- Co2Pt2Ni3 [C2/m]: hybrid DFT (HSE06) calculated band gap 0.00 eV
- Ta2MoWS3Se5 [Cm]: r²SCAN+D3(BJ) atomic volume 20.4 Å³/atom
- Pt<sub>3</sub>Cu<sub>16</sub>Au<sub>2</sub>Zn<sub>3</sub> [C2], well-separated dopants: r²SCAN+SOC electronic DOS in a window of about ±0.4 eV centered on the Fermi energy 0.329 states/eV per atom
- Mg3ZnGe2O8 [R-3m], In substituting for Ge, 1 in 4: DFT (r2SCAN) substitution energy 2.76 eV
- α-As<sub>2</sub>Te<sub>3</sub> [C2/m], Co<sub>Te</sub> center (site 3 of 3), substitution level 1/18: rVV10 (remark: doubtful) substitution energy 1.46 eV
- NbCoTe<sub>2</sub> [P3m1], 2D sheet, 1 ML: HSE06+D3(BJ) calculated minimum direct band gap 0.971 eV
- InGa<sub>5</sub>AlSb<sub>7</sub> [Cm]: DFT (r2SCAN) lattice constant a 7.591 Å, unit-cell edge length b 4.387 Å, lattice parameter c 25.20 Å
- Ni3ZnAl2 [P4/mmm]: r²SCAN+rVV10 atomic volume 11.6 Å³/atom
- MgCd<sub>4</sub>S<sub>5</sub> [I-4], Te<sub>S</sub> center (next to 3 Cd and 1 Mg), 20% Te doping: LC-ωPBE calculated largest E<sub>g</sub> near the Fermi energy 6.945 eV, calculated energy of the lowest unoccupied state relative to the highest occupied state 6.945 eV
- Cd<sub>4</sub>Zr<sub>3</sub>ScBi<sub>4</sub> [I-42m]: DFT (PBEsol) calculated band gap 0.00 eV
- Na<sub>2</sub>PtS<sub>2</sub> [Cmc2<sub>1</sub>], Te<sub>S</sub> center (7-fold site), substitution level 1/12: DD-RSH-CAM calculated largest E<sub>g</sub> near the Fermi energy 2.768 eV, calculated energy of the lowest unoccupied state relative to the highest occupied state 2.768 eV
- In<sub>3</sub>AsSb<sub>2</sub> [Cmc2<sub>1</sub>], (010) surface, film 9.3 angstroms in thickness: DFT (PBEsol) electronic DOS in a window of about ±0.2 eV centered on the Fermi energy 0.335 states/eV per atom
- Zn<sub>7</sub>S<sub>4</sub>Se<sub>3</sub> [R3], Br<sub>Se</sub> center, substitution level 1/6: r²SCAN+D3(BJ) substitution energy 1.99 eV
- B2 Cr1 O6 Zn1 [No. 148], O_{i}^{×}, 40-atom simulation cell, with respect to the elemental phases: r²SCAN+rVV10 (remark: doubtful: it includes the strain energy of another functional's geometry) formation enthalpy 2.80 eV
- Pb<sub>3</sub>Sn<sub>2</sub>HgSe<sub>6</sub> [P-1], Al<sub>Pb</sub> center (site 2 of 2), substitution level 1/9: hybrid DFT (HSE06) electronic DOS in a window of about ±0.4 eV centered on the Fermi energy 0.141 states/eV per atom
- GeSSe, sheet: DFT (r2SCAN) lattice constant a 3.527 Å, unit-cell edge length b 3.635 Å, thickness t measured between outermost atomic centres 2.915 Å